First-principles data

strontium indium sulfide in Cccm
functional: HSE06 hybrid DFT
computed energy gap: 3.26 eV

Ca2Ni9O13 in C2/m
functional: HSE06 hybrid DFT
computed energy gap: 0.00 eV

RbLaTeSe in R3m
functional: HSE06 hybrid DFT
computed energy gap: 2.40 eV

RbMnCl₂F in P4/mmm
functional: HSE06 hybrid DFT
computed energy gap: 5.53 eV

Na₂Cr₂SnSe₆ in C2/m
functional: HSE06 hybrid DFT
computed energy gap: 1.68 eV

YMg₁₁Ag in C2/m
functional: r2SCAN meta-GGA
computed energy gap: 0.00 eV

Li₂FeI₄ in P4̄2m
functional: HSE06 hybrid DFT
computed energy gap: 3.37 eV

Y₂Ag₅Zn₁₂ in R3̄m
functional: r2SCAN meta-GGA
computed energy gap: 0.00 eV

Ba₃Pt₈Zn in R3m
functional: r2SCAN meta-GGA
computed energy gap: 0.00 eV

TaPtGa in P63/mmc
functional: r2SCAN meta-GGA
computed energy gap: 0.00 eV

HfGe2 in P6222
functional: r2SCAN meta-GGA
computed energy gap: 0.00 eV
observed: HfGe2 (Cmcm): band gap 0 eV (a metal, no gap)

BaPdSb₃ in Cmcm
functional: r2SCAN+rVV10
computed energy gap: 0.00 eV

Ce₅O₄N in I4/m
functional: HSE06 hybrid DFT
computed energy gap: 0.00 eV

Nd2GeCl2 in P-3m1
functional: HSE06 hybrid DFT
remark: 4f levels left out
computed energy gap: 0.41 eV

Y2Ag3BiS6 in C2/m
functional: HSE06 hybrid DFT
computed energy gap: 1.92 eV

CsNiGaF₆ in P312
functional: HSE06 hybrid DFT
computed energy gap: 6.48 eV

CoSn₃Te in P2₁
functional: HSE06 hybrid DFT
computed energy gap: 0.00 eV

NaTlSnBr₆ in P3̄1c
functional: HSE06 hybrid DFT
computed energy gap: 2.30 eV

TiW₂Se₂S₄ in P3m1
functional: HSE06 hybrid DFT
computed energy gap: 0.18 eV

RbLiV₂O₆ in C2/c
functional: HSE06 hybrid DFT
computed energy gap: 4.39 eV

sodium hydrogen sulfate in P2₁/c
functional: GW (G0W0@r2SCAN)
computed energy gap: 9.81 eV

KLiPbO₃ in P2₁/m
functional: HSE06 hybrid DFT
computed energy gap: 2.68 eV

CsRb₂Bi₂Cl₉ in P3̄m1
functional: HSE06 hybrid DFT
computed energy gap: 3.81 eV

Mg2HfSnO6 in R3
functional: HSE06 hybrid DFT
computed energy gap: 5.69 eV

MgGaVO4 in Imma
functional: GW (G0W0@r2SCAN)
computed energy gap: 2.34 eV

ordered Ge₀.₁₂₅Si₀.₈₇₅O₂ in P3₁21
functional: GW (G0W0@r2SCAN)
computed energy gap: 9.26 eV

antifluorite potassium selenide in Fm3̄m
functional: HSE06 hybrid DFT
computed energy gap: 3.06 eV

YSnF7 in P21/c
functional: HSE06 hybrid DFT
computed energy gap: 7.67 eV

YTe2S in Cmcm
functional: HSE06 hybrid DFT
computed energy gap: 0.00 eV

Mn3Cr3S8 in R-3m
functional: HSE06 hybrid DFT
computed energy gap: 0.00 eV

Am₅Ta₂O₁₂ in C2/m
functional: HSE06 hybrid DFT
computed energy gap: 0.00 eV

C9H10ClNO2 in P-1
functional: HSE06 hybrid DFT
computed energy gap: 2.95 eV